Substitutional Cl on the P site in tetragonal ordered In0.5Al0.5P (space group P-4m2, No. 115) (in the growth that favours it most, with chemical potentials relative to the elements of -2.17 eV for Cl and -0.76 eV for P) was studied in r2SCAN with HSE06 band edges (remark: not checked against measurements), where its formation energy with Fermi level at valence band top (charge +2) equals -0.19 eV, its formation energy with Fermi level at valence band top (charge 0) equals 2.33 eV and its formation energy with Fermi level in mid gap equals 2.07 eV.
Within r2SCAN with HSE06 band edges, substitutional Pt on the Li site in trigonal LiNbO3 (in the growth that favours it most, with chemical potentials relative to the elements of 0 eV for Pt and -3.24 eV for Li) (remark: an unsure finite-size correction; not checked against measurements) is found to have a formation energy with Fermi level at valence band top (charge +5) of -8.81 eV and a formation energy with Fermi level at valence band top (charge +4) of -8.07 eV.
Te on S's site in zinc-blende CdS (space group F-43m) (in the growth that favours it most, with chemical potentials relative to the elements of 0 eV for Te and -0.48 eV for S) was studied in r2SCAN with HSE06 band edges (remark: not checked against measurements), where its formation energy with Fermi level at valence band top (charge +2) equals 0.29 eV, its formation energy with Fermi level at valence band top (charge +1) equals 0.10 eV, its formation energy with Fermi level at valence band top (charge 0) equals 0.29 eV and its formation energy with Fermi level in mid gap equals 0.29 eV.
Within r2SCAN with HSE06 band edges, substitutional Pt on the Al site in monoclinic ordered In0.125Al0.875N (space group Cm, No. 8) (an ordered alloy, on the 2a site with 4 N neighbours at a mean 1.91 Å, with chemical potentials relative to the elements of -1.88 eV for Pt and -3.06 eV for Al) (remark: not checked against measurements) is found to have a formation energy with Fermi level at valence band top (charge +2) of 4.12 eV, a formation energy with Fermi level at valence band top (charge +1) of 4.73 eV, a formation energy with Fermi level at valence band top (charge 0) of 6.25 eV, a formation energy with Fermi level at valence band top (charge -1) of 8.89 eV, a formation energy with Fermi level at valence band top (charge -2) of 12.19 eV and a formation energy with Fermi level in mid gap of 6.25 eV.